Simulation summary

Zr4FeRh (space group P4/mcc); r²SCAN; nearest neighbours (Zr–Fe) 2.71 Å; nearest neighbours (Zr–Rh) 2.81 Å